formula, space group, case, functional, mean nearest-neighbour (NN) spacing [Å], mean distance d_avg of the 6 nearest atoms from the Al site [Å]
rhombohedral Al2Se3, R-3c, in the Cr2Se3 lattice, r²SCAN, 2.500, 2.541